First-principles data

trigonal ordered Ga0.25Al0.75As0.25Sb0.75 (11-20) [P3m1, No. 156] (film 6.4 angstroms in thickness) was studied in r2SCAN-L (remark: doubtful: it includes the strain energy of another functional's geometry), where its surface energy equals 0.5 J/m². Within DFT (LDA), tetragonal SnLaZn [I4/mmm, No. 139] is found to have a volume of 25 Å³ per atom. Within MACE-MPA-0 (machine-learned potential), tetragonal ZnAg6Ni [P4/mmm, No. 123] is found to have a formation energy of 0.1 eV per atom. Ga substituting for Al in purple plague (AuAl2) [Fm-3m] (1 in 16) was studied in DFT-r2SCAN, where its lattice constant a equals 6.009 Å, its mean distance from the doped site to its 4 nearest neighbours equals 2.625 Å and its change in volume per atom equals 0.135 %. tetragonal Pd3Pt4Ru [I4/mmm, No. 139] was studied in MACE-MPA-0 (machine-learned potential), where its bulk modulus equals 221 GPa. Within BEEF-vdW, a (100) slab of InPtMg (around 14 angstroms thick, outermost indium swapped out for tin) is found to have a calculated band gap of 0.0 eV. The (001) surface of MnB [Cmcm] (8.8 Å film) was studied in DFT-PBEsol, where its net magnetic moment equals 1.0 μB per atom. Within DFT-PBEsol, the (101) surface of Zr5RuFe4 [P4/mmm] (6.2 Å film) is found to have a mean distance to the nearest neighbour of 2.576 Å, a distance between the film's outermost nuclei of 5.342 Å and a shortest distance between two atoms of 2.435 Å. Within rVV10, a sheet of NpO2F2 [R-3m] (2 layers) is found to have an electron affinity of 7.1 eV. An iron atom occupying a copper lattice site (site 1 of 2) in tetragonal In2Cu2PdPtZr2 [P-4m2, No. 115] (on 1 of 8 sublattice sites) was studied in DFT-r2SCAN, where its density of states within about 0.4 eV of the Fermi level equals 0.417 states/eV per atom, its spin polarisation near the Fermi level equals -4.92 %, its net spin moment of the cell equals 2.708 μB and its largest spin moment on one atom equals 2.641 μB. Within MACE-MPA-0 (machine-learned potential), tetragonal LaSbO4 [I41/a, No. 88] is found to have a volume of 15 Å³ per atom. Within DFT-HSE06, a lithium atom occupying a zinc lattice site in monoclinic ZnGd2O4 [C2/m, No. 12] (on 1 of 4 sublattice sites) is found to have a substitution energy of 0.9 eV. Within SevenNet-0 (machine-learned potential), cubic GaAu2Zr [Fm-3m, No. 225] (remark: without LO-TO splitting) is found to have a highest zone-center phonon frequency of 121 cm⁻¹. NbVMo6 [P4/mmm] was studied in r2SCAN+SOC, where its density of states within about 0.4 eV of the Fermi level equals 0.515 states/eV per atom. Within SCAN, tetragonal Zn2SiO4 (101) [I-42m, No. 121] (film 4.0 angstroms in thickness) (remark: doubtful: it includes the strain energy of another functional's geometry) is found to have a surface energy of 0.8 J/m². Within DFT-HSE06, an indium atom occupying a gallium lattice site in monoclinic Ga2Sr3P4 [C2/c, No. 15] (on 1 of 8 sublattice sites) (remark: doubtful: it includes the strain energy of another functional's geometry) is found to have a substitution energy of 0.4 eV. Within DFT-PBEsol, a (001) slab of Pd2Te (with a thickness of about 12 Å) is found to have a calculated band gap of 0.0 eV. Within DFT-HSE06, triclinic In3AlGa2N6 [P1, No. 1] is found to have an onset of strong absorption (10 per μm) of 3.044 eV, a reflectance at 589 nm of 20.22 %, a refractive index at 589 nm of 2.584, an extinction coefficient at 589 nm of 0.331, a refractive index at 193 nm of 2.588 and an extinction coefficient at 193 nm of 1.044. marcasite-type OsTe2 was studied in DFT-HSE06, where its calculated band gap equals 1.2 eV. chalcopyrite-type SnZnSb2 was studied in DFT-r2SCAN, where its volume equals 32 Å³ per atom. Within DFT-r2SCAN, Pb4HgSe5 [C2/m] is found to have a hole mass (harmonic mean over directions) of 0.238 m_e. Within DFT-r2SCAN, cubic CrMn4Ti3 [Im-3m, No. 229] (remark: doubtful) is found to have a volume of 15 Å³ per atom. orthorhombic ordered K0.6Na0.4I (010) [Immm, No. 71] (film 13.7 angstroms in thickness) was studied in DFT-r2SCAN, where its electron affinity equals 1.4 eV. Within DFT-r2SCAN, tetragonal GaFe5Ti4 (110) [P4/mmm, No. 123] (film 8.2 angstroms in thickness) (remark: doubtful) is found to have a net magnetic moment of 0.5 μB per atom. rhombohedral AlCu2PtSc4 [R-3m, No. 166] was studied in DFT-PBEsol, where its density of states within about 0.2 eV of the Fermi level equals 0.728 states/eV per atom, its shear modulus (Hill average) equals 42.21 GPa, its Young's modulus (Hill average) equals 111.4 GPa, its elastic constant C11 equals 167.1 GPa, its elastic constant C12 equals 81.97 GPa and its elastic constant C13 equals 62.76 GPa. Within DFT-r2SCAN, LuSc3H4O4Se4 [Cm] is found to have a mean electron effective mass of 1.30 electron masses. Within TPSSh, Ga3Al5P8 [R3m] is found to have a calculated widest gap near the Fermi level of 2.143 eV and a calculated gap between filled and empty levels of 2.143 eV. Within DFT-HSE06, neutral antisite cesium on the rubidium sublattice in cubic GaRbCs2F6 [Fm-3m, No. 225] (pure-element reservoirs, 40-atom supercell) (remark: doubtful: it includes the strain energy of another functional's geometry) is found to have a formation energy of 0.5 eV. A neutral Rh-on-V antisite in VRh3 [P63/mmc] (24-atom cell) was studied in HSE03, where its density of states within about 0.4 eV of the Fermi level equals 0.710 states/eV per atom. Within DFT-HSE06, a neutral oxygen vacancy (5-fold site) in monoclinic AuSrO2 [C2/m, No. 12] (pure-element reservoirs, 24-atom supercell) (remark: doubtful: it includes the strain energy of another functional's geometry) is found to have a formation energy of 2.2 eV. A neutral Sb vacancy (site 4 of 4) in FeNiSb6 [C2/m] (32-atom cell, from the pure elements) was studied in DFT-HSE06 (remark: doubtful: it includes the strain energy of another functional's geometry), where its formation energy equals 3.0 eV. Within DFT-PBEsol, rhombohedral V2Mg2SrO8 [R3m, No. 160] is found to have a volume of 12 Å³ per atom.